Task: estimate the PBEsol result for indium on the zinc site (next to 3 Hf, 8 Ni and 3 Zn) in Zn2Ni3Hf (P-3m1) (1 out of 12) (remark: doubtful).
Answer: ΔE_sub 0.33 eV

Q: What does r2SCAN+D3(BJ)-ATM give for a RuCa2H6(111) slab (Fm-3m) (slab thickness = 8.2 Å)?
A: The electron affinity (EA) is 1.13 eV.

Q: What does r²SCAN give for the (10-10) surface of GdAuSn (P63mc) (4.0 Å film)?
A: The specific surface energy is 1.21 J/m2.

Q: What does r²SCAN give for a (010) film of lead disulfide (≈10 Å thick, Pb → Ge substitution at the outermost Pb sites)?
A: The theoretical min. direct gap is 0.320 eV.

Task: estimate the PBEsol+DMFT result for Cu2MoCl6 (R3).
Answer: max. long-lived d moment (PM state) 2.176 μB and maximum instantaneous local moment of a d shell 2.594 μB

Q: What does PBEsol give for Zn substituting for Ga (next to 1 Ga, 1 S and 2 Te) in a sheet of Ga2TeS (1 in 16) (remark: doubtful)?
A: The valence band maximum below the vacuum level is 5.34 eV.

Q: What does r2SCAN+D3(BJ) give for NiN2S2 (C2/m)?
A: The lattice constant a is 5.743 Å, the unit cell dimension b is 3.312 Å and the β (conventional cell) is 93.83 deg.

Q: What does PBEsol give for W3Fe (Fm-3m)?
A: The electronic DOS in a window of about ±0.4 eV centered on the Fermi energy is 0.753 states/eV per atom, the electron spin polarization in an energy window around EF is 25.84 % and the largest on-site spin moment is 1.840 μB.

Q: What does LDA+U give for NiBa2F6 (P-3m1)?
A: The mean atomic volume is 13.5 A^3/atom.

Task: estimate the HSE06 result for neutral vanadium on the magnesium site (site 2 of 3) in VMg3O4 (P2/c) (periodic cell with 32 atoms).
Answer: theoretical largest spacing between adjacent energy levels near the Fermi level 2.905 eV, theoretical electronic gap between occupied and empty levels 2.905 eV, total spin magnetic moment of the cell 3 μB and largest on-site spin moment 2.598 μB

Task: estimate the EAM (force field) result for Mo2Ti3Ta (P4/mmm).
Answer: mean atomic volume 16.9 A^3/atom

Task: estimate the r²SCAN result for GaCu4Y5 (P4/mmm).
Answer: electronic DOS in a window of about ±0.4 eV centered on the Fermi energy 0.639 states/eV per atom

Task: estimate the r2SCAN+SOC result for antimony on the platinum site (site 1 of 2) in Ni3Ti-type Pt3Ti (1 out of 24).
Answer: ΔE_sub 2.10 eV

Task: estimate the v2-sregTM result for a neutral W vacancy in ScW2Fe9 (R-3m) (36-atom cell).
Answer: electronic DOS in a window of about ±0.4 eV centered on the Fermi energy 0.971 states/eV per atom, electron spin polarization in an energy window around EF 1.56 %, total spin magnetic moment of the cell 42.2 μB and largest on-site spin moment 2.108 μB

Q: What does r²SCAN give for a CoBaTe2O8(100) slab (C2/m) (slab thickness = 8.4 Å)?
A: The largest on-site spin moment is 1.921 μB.

Task: estimate the PBEsol result for GaSi3Sn4Bi4 (Cm) (remark: doubtful).
Answer: mixing energy relative to GaSnBi and SiSnBi in the I4mm structure 2.859 meV atom⁻¹